Computed values

At the ωB97M-V//r2SCAN+rVV10 level, the reaction O-H* + O-Si(SiCl3)Cl2* → (O)2Si(SiCl3)Cl* + HCl (later ligand exchange; following O-H* + Si2Cl6 → O-Si(SiCl3)Cl2* + HCl; the grafted Si is bonded to one O of the surface; SiCl3 = trichlorosilyl) on amorphous SiO₂ with 4.1 OH/nm² (1.45 nm² cell) (remark: r2SCAN+rVV10 missed its lab check on barriers; may be largely strain; one patch of a glass that a learned potential made) shows an activation energy of 1.68 eV and a reverse reaction barrier relative to the adsorbed product state of 0.94 eV.

At the RPBE//r2SCAN+rVV10 level, the etch step (*Ge)3GeCl + H2O(g) + H2O(g) → (*Ge)3Ge(OH) + HCl(g) + H2O(g) (H2O replacing Cl, with a second H2O as the proton's relay) on chlorine-terminated germanium (111) with one Ge-Cl bond per top-layer atom (1.25 nm² cell) (remark: r2SCAN+rVV10 missed its lab check on barriers; a lower path may exist) shows an Ea (from the adsorbed state) of 1.36 eV, a transition-state energy relative to the separated reactants of 1.31 eV, an activation energy of the reverse reaction starting from the adsorbed products of 1.06 eV and an effective activation energy Ea,eff (largest rise from any state to any subsequent state, desorption included) of 1.36 eV.

According to HSE06-D3(BJ)//r2SCAN+rVV10, the reaction Si-H* + HfCp2Cl2 → Si-Hf(C5H5)Cl2* + CpH (HfCp2Cl2 = dichlorobis(cyclopentadienyl)hafnium) on Si(100)-(2×1), with one H on each dimer atom (1.18 nm² cell) (remark: r2SCAN+rVV10 missed its lab check on barriers) has an activation barrier relative to the adsorbed state of 2.10 eV and a transition-state energy relative to the separated reactants of 1.35 eV.

According to rev-vdW-DF2//r2SCAN+rVV10, the reaction aniline → NHPh* + H* (by N-H scission, opening one of the surface's Si-Ge bonds) on Si0.5Ge0.5(100), with OH on each dimer's Si and H on its Ge, on alternate sides of the row (1.22 nm² cell) (remark: r2SCAN+rVV10 missed its lab check on barriers; a higher saddle may lie on the way; one random arrangement of the alloy) has an activation barrier relative to the adsorbed state of 0.92 eV and a transition-state energy relative to the separated reactants of 0.19 eV.

According to rev-vdW-DF2//r2SCAN+rVV10, the reaction NH2* + H2S → SH* + NH3 (surface group's replacement) on β-Si₃N₄(101̄0) with mixed NH₂ (4.5 per nm²) and NH (4.5 per nm²) termination (1.32 nm² cell) (remark: not checked against measurements) has an Ea (relative to an intermediate) of 0.92 eV, a transition-state energy relative to the separated reactants of 0.44 eV, a reverse reaction barrier relative to the adsorbed product state of 0.64 eV and an Ea,overall incl. desorption (largest energy increase from any state to a later one) of 0.92 eV.

At the HSE06-D3(BJ)//r2SCAN+rVV10 level, the reaction OH* + aniline → NHPh* + H2O on OH-functionalized 4H-SiC(0001) with one group on each top-layer Si atom (0.98 nm² cell) (remark: r2SCAN+rVV10 missed its lab check on barriers; a higher saddle may lie on the way; an unconfirmed saddle; on the hexagonally stacked one of this polytype's two terraces) shows an activation barrier relative to the adsorbed state of 3.20 eV and a transition-state energy relative to the separated reactants of 2.56 eV.

According to RPBE//r2SCAN+rVV10, the reaction HfCl4 → HfCl3* + Cl* (dissociative adsorption) on clean alpha-Al₂O₃ (0001) (1.37 nm² cell) (remark: r2SCAN+rVV10 missed its lab check on barriers) has an Ea from the adsorbed state of 0.03 eV, a transition-state energy relative to the separated reactants of -2.28 eV and a barrier for the reverse reaction of 0.13 eV.

According to HSE06-D3(BJ)//r2SCAN+rVV10, the etch step *ZrF4 + *O + HF(g) + HF(g) → *ZrF4-F + *O-H + HF(g) (HF splitting its H-F bond over ZrF4 and O, with a second HF as the proton's relay) on fluorinated monoclinic ZrO2(-111), with 18.0 F per nm² (at a site with one Zr that starts bonded to O at 1.97, O at 1.99, O at 2.24, F at 2.02, F at 2.07, F at 2.16 and F at 2.36 Å, 1.33 nm² cell) (remark: not checked against measurements; the surface is metastable, as it has a lower form) has an Ea (from the adsorbed state) of 1.30 eV, a transition-state energy relative to the separated reactants of 0.16 eV, an activation energy of the reverse reaction starting from the adsorbed products of 0.06 eV and an effective activation energy Ea,eff (largest rise from any state to any subsequent state, desorption included) of 1.66 eV.

According to r2SCAN+rVV10, the reaction Ru(EtCp)(dmpd) → Ru(dmpd)* + EtCp* (Ru(EtCp)(dmpd) = (2,4-dimethylpentadienyl)(ethylcyclopentadienyl)ruthenium) at a full inhibitor layer of trimethoxy(propyl)silane (bound by Si(nPr)(OMe)3 → SiC5H13O2* + CH3O*; 1.7 per nm²) on pristine (100) surface of TiN (1.78 nm² cell) (remark: not checked against measurements; from a constrained structure, not a true saddle; its electronic state is in doubt) has an activation barrier relative to the adsorbed state of 3.26 eV.

At the ωB97M-V//r2SCAN+rVV10 level, the reaction N-H* + HfCpCl3 → N-Hf(C5H5)Cl2* + HCl (HfCpCl3 = trichloro(cyclopentadienyl)hafnium) on AlN(0001) with 0.75 ML NH₂ + 0.25 ML NH₃ on the surface Al atoms (1.00 nm² cell) (remark: r2SCAN+rVV10 missed its lab check on barriers; the polar slab has an unscreened field) shows an activation barrier relative to the adsorbed state of 1.06 eV and a transition-state energy relative to the separated reactants of 0.31 eV.

According to HSE06-D3(BJ)//r2SCAN+rVV10 with a ωB97M-V cluster correction, the reaction H* + H* → H2(g) (recombinative desorption) at two top atoms that surface each other across a trough (Ge-H and Sn-H) on Ge(110) surface covered with adsorbed hydrogen (1.36 nm² cell) (remark: r2SCAN+rVV10 missed its lab check on barriers) has an activation energy of 1.73 eV, a reverse reaction barrier relative to the adsorbed product state of 0.04 eV and an Ea,overall incl. desorption (largest energy increase from any state to a later one) of 1.83 eV.

According to rev-vdW-DF2//r2SCAN+rVV10, the reaction Mo(CO)6 → Mo(CO)6* (between the inhibitors) at a full inhibitor layer of butylamine (bound by BuNH2 → C4H10N* + ½ H2; 5.9 per nm²), less one molecule per cell, on bare Mo(110) (1.54 nm² cell) (remark: not checked against measurements; its electronic state is in doubt; the top may be a constrained point on the way into the layer) has an activation barrier relative to the adsorbed state of 1.86 eV.